According to BEEF-vdW, orthorhombic AlBa$_2$Ni$_2$ (space group Immm) has a formation enthalpy of -0.17 eV/atom.

According to HSE06 hybrid DFT, ε-Ti2N (space group P42/mnm) (+2.4% biaxial strain in the (100) plane) (remark: doubtful: the k-mesh, or the interpolation on it, may be too coarse) has a N(E) within ~0.2 eV of E$_F$ of 0.361 states/eV per atom.

At the HSE06+D3(BJ) level, triclinic CH$_8$N$_4$O$_4$S (space group P$\bar{1}$) (at 1 GPa) shows a theoretical smallest direct gap of 7.075 eV.

According to HISS, TiCr2AlC2 (space group P63/mmc) (-2% uniaxial strain along [0001]) has a total magnetic moment per atom of 0.77 μB/atom.

According to DD-PBE0, triclinic C$_4$H$_8$N$_{10}$S$_8$ (space group P$\bar{1}$) has a theoretical bandgap energy of 2.23 eV.

According to DFT (PBEsol), tetragonal Ge$_2$Ti$_5$Zn (space group I4/mmm) has a theoretical bandgap energy of 0.00 eV.

At the MS0 level, orthorhombic Si$_2$Ta (space group Pnma) (using the MoSi$_2$ cell parameters) shows a reflectance at 589 nm of 37.28 %, an index of refraction at 589 nm of 3.297, an optical constant k at λ = 589 nm of 1.600, an index of refraction at 193 nm of 2.511 and an optical constant k at λ = 193 nm of 3.486. Measurements on unstrained Si2Ta (P6222) find a refractive index of 3.607.

At the r²SCAN+D3(BJ) level, trigonal ordered ZrS$_{0.2}$Se$_{1.8}$ (space group P3m1) shows a theoretical smallest direct gap of 1.213 eV.

At the MS1 level, rhombohedral Bi$_2$FeO$_6$Sr (space group R3) ([0001] axis strained uniaxially by +2%) shows a largest local spin magnetic moment μ$_{spin}$ of 4.046 μ_B.

At the rigid-ion Morse (force field) level, tetragonal O$_8$Si$_2$SnZr (space group I$\bar{4}$) (+3% biaxial strain parallel to (001)) shows a strain energy per atom of 28.06 meV per atom and a half-trace of the in-plane stress tensor (compression negative) of 13.87 GPa.

At the HSE06 hybrid DFT level, orthorhombic GeLaPtSi (space group Cmcm) shows a formation enthalpy of -1.16 eV/atom.

According to r²SCAN+D3(BJ), monoclinic C$_6$H$_3$F$_3$ (space group C2/c) (at 6 GPa) (remark: doubtful) has a harmonic mean of the directional hole effective masses of 3.514 mₑ.

At the DD-RSH-CAM level, monoclinic ordered CsI$_{1.5}$Br$_{0.5}$ (space group C2/m) shows a theoretical bandgap energy of 2.68 eV.

According to DFT (PBEsol), L21 Co$_2$SnTi (+3% biaxial strain parallel to (110)) has a volumetric mass density of 8.428 g/cm^3, an avg. NN distance r$_{NN}$ of 2.578 Å, a minimum first-shell coordination distance d$_{min}$ of Ti of 2.570 Å, a distance from Ti to its farthest first-shell neighbor of 2.693 Å and a (110) out-of-plane strain of -2.351 %. As measured, unstrained Co2SnTi (AlCu2Mn type, Fm-3m) has a density of 8.49 g/cm³ (X-ray density).

According to r2SCAN meta-GGA, Ba2La2O5 (space group P21/c) (+0.75% biaxial strain in the (001) plane) has a distance from La to its farthest first-shell neighbor of 2.638 Å and a (001) out-of-plane strain of -0.638 %.

At the GAM level, orthorhombic CoFe$_2$Ni$_4$ (space group Imm2) shows a N(E) within ~0.2 eV of E$_F$ of 0.953 states/eV per atom, a spin polarization near the Fermi level of -71.85 % and a largest local spin magnetic moment μ$_{spin}$ of 2.875 μ_B.

At the HSE06 hybrid DFT level, 2H-AsIn (+3% strain along the [0001] axis, no transverse cell relaxation) (remark: doubtful: the result may have an error that comes from the set-up or the analysis) shows a strain energy per atom of 9.770 meV per atom and a σ (uniaxial, tension positive) of 3.777 GPa.

At the revTPSS level, rhombohedral C$_2$FeN$_3$Ti$_4$ (space group R3m) shows a reflectance at 589 nm of 49.14 %, an index of refraction at 589 nm of 3.319, an optical constant k at λ = 589 nm of 2.730, an index of refraction at 193 nm of 1.895 and an optical constant k at λ = 193 nm of 2.117.

At the DFT (PBEsol) level, PbMgZn2Te4 (space group P3m1) shows an electron band mass of 0.65 mₑ.

At the DFT (PBEsol) level, tetragonal Al$_3$Co$_2$Mo (space group P4/mmm) shows a formation enthalpy of -0.43 eV/atom.

According to r²SCAN+D3(BJ), trigonal S$_7$Sn$_3$TaTe (space group P3m1) has a volumetric mass density of 5.450 g/cm^3, an avg. NN distance r$_{NN}$ of 2.617 Å, a unit cell dimension a of 3.503 Å, a c lattice constant of 25.50 Å and a mean Sn-site bond distance (CN = 6) of 2.691 Å.

According to rVV10, triclinic C$_{14}$H$_{12}$N$_2$Se$_4$ (space group P$\bar{1}$) (at 2 GPa) (remark: doubtful: the gap is so narrow that the bands may be inverted) has an electron band mass of 0.71 mₑ.

At the WC level, triclinic Ag$_2$C$_3$S$_3$ (space group P$\bar{1}$) shows a N(E) within ~0.4 eV of E$_F$ of 0.214 states/eV per atom.

According to DFT (PBEsol), orthorhombic F$_5$InMg (space group Immm) (remark: doubtful) has a theoretical bandgap energy of 3.73 eV.

According to HSE06+D3, orthorhombic CClN (space group Pmmn) has a lowest ω$_{opt}$(Γ) (< 0 if imaginary) of 59.24 cm-1.

At the PET-MAD-S 1.6 (machine-learned potential) level, cubic F$_6$Rb$_3$Sc (space group Fm$\bar{3}$m) shows a mean atomic volume of 19.7 Å³/atom.

According to DFT (PBEsol), tetragonal CFe$_2$SnW (space group P4/mmm) (using the Fe$_2$CrCSn cell parameters) has a S-wave velocity of the polycrystalline material of 3.367 km s⁻¹ and a Θ$_D$ (elastic) of 498.7 K.

According to rVV10, C16H4Cl4N4 (space group P-1) (+1% biaxial strain in the (001) plane) (remark: doubtful) has a harmonic mean of the directional hole effective masses of 1.346 mₑ.

At the r²SCAN+D3(BJ) level, NSe (space group P21/c) shows a mean atomic volume of 18.2 Å³/atom.

According to DFT (PBEsol), cubic Hf$_3$NbRh$_{12}$ (space group Im$\bar{3}$m) (at 4 GPa) has a N(E) within ~0.4 eV of E$_F$ of 0.804 states/eV per atom.

According to HSE06 hybrid DFT, TlGaO2 (space group Ima2) has a theoretical smallest direct gap of 3.483 eV.

According to r2SCAN meta-GGA, orthorhombic AgGaO$_4$Zn$_2$ (space group Ama2) has a mean atomic volume of 12.7 Å³/atom.